- neutral Ti–O bond hydrolysis in Ti(OH)3–OTi(OH)3 (TiO2 cluster model) in water, 3 further explicit waters, in pure water, hydrolysis: PBE0-D3(BJ)/SMD//B3LYP-D4 (remark: this method missed its lab check; the change with temperature is unreliable; the metal has fewer neighbors than in many solids, so may react far more easily than its film; the metal may hold too few waters; ωB97M-V's barriers on metals are below measured ones; forms with a further bridge, which can be much lower, were left out) log10 of the Eyring rate per bond in s⁻¹ (80 °C, in pure water) 3.7, log10 of the Eyring rate per bond in s⁻¹ (160 °C, in pure water) 3.4